Crystal, Symmetry, System, Functional, Remark, Result
rhombohedral RbTaI6, "R-3m, no. 166", -, HSE06, -, atomic volume 49.1 Å³/atom
scheelite lutetium orthovanadate, -, +3% uniaxial deformation along [110], MS1, -, strong-absorption onset (α = 10 μm⁻¹) 3.396 eV; reflectance at 589 nm 18.62 %; refractive index at 589 nm 2.518; 589 nm extinction coefficient 0.000; refractive index at 193 nm 2.086; 193 nm extinction coefficient 1.235
tetragonal K2MoOCl5 (potassium oxopentachloromolybdate(V)), "I4mm, no. 107", -, WC, -, net spin moment 0.11 Bohr magnetons per atom
monoclinic Nb2MoWSe8, "Pm, no. 6", "(001) biaxial strain, ε = +2%", r2SCAN+D3(BJ), "doubtful: the cells may differ in a second way, such as a distortion that only some of them made, so their differences needn't come from the stated change", density of states within about 0.4 eV of the Fermi energy 0.403 states/eV per atom
rhombohedral Pd4Ag, "R-3m, no. 166", -, LDA, -, calculated band gap 0.00 eV
Mg2TlAl2, P2/m, -, HSE06, -, atomic volume 21.0 Å³/atom
tetragonal Mg4In3Sn, "P4/mmm, no. 123", -, r²SCAN, -, enthalpy of formation -0.12 eV atom⁻¹
antiperovskite Y3TlC, -, -, PET-OMat-S (machine-learned potential), -, longitudinal wave speed cL in a polycrystal 4.886 km/s; transverse elastic wave velocity in the polycrystal 3.079 km/s; elastic Debye temperature θD 350.6 K